First-principles data

With PBEsol, we obtain for Zr4IrCu [Cmmm] (remark: without LO-TO splitting) a top zone-centre optical mode of 230 cm^-1.
With PBEsol, we obtain for Ti₄PbO₉ [C2] (remark: without LO-TO splitting) a top zone-centre optical mode of 842 cm^-1.
Calculations on InAlCd₄Sr₂Si₂ [C2] (under 1.5 GPa pressure) with PBEsol (remark: without LO-TO splitting) yield a top zone-centre optical mode of 333 cm^-1.
With HSE06, we obtain for Ca₃As₂P [P-62m] (+1.5% axial strain along [0001] at fixed cross-section) (remark: without LO-TO splitting) a top zone-centre optical mode of 406 cm^-1.
With r2SCAN, we obtain for beta-Co₂As₂O₇ (remark: without LO-TO splitting) a top zone-centre optical mode of 993 cm^-1.
With PBEsol, we obtain for ScIn₃O₆ [R-3] (remark: without LO-TO splitting) a top zone-centre optical mode of 655 cm^-1.
With PET-OMat-S (machine-learned potential), we obtain for NbWC₂ [R3m] (remark: without LO-TO splitting) a top zone-centre optical mode of 683 cm^-1.
With HSE06, we obtain for SrAg2SiS3Se [P1] (remark: without LO-TO splitting) a top zone-centre optical mode of 522 cm^-1.
Calculations on Fr2CsK3Cl6 [C2/m] (on the lattice of Fr2CsK3Br6) with PBEsol (remark: without LO-TO splitting) yield a top zone-centre optical mode of 120 cm^-1.
With PET-MAD-S 1.6 (machine-learned potential), we obtain for ZnHg₃CdSe₅ [Imm2] (under 2 GPa pressure) (remark: without LO-TO splitting) a top zone-centre optical mode of 209 cm^-1.
With HSE06, we obtain for BiRu₂Mn [Fm-3m] (remark: without LO-TO splitting) a top zone-centre optical mode of 221 cm^-1.
With r2SCAN, we obtain for Cu₉Au₂Pt [P-3m1] (remark: without LO-TO splitting) a top zone-centre optical mode of 227 cm^-1.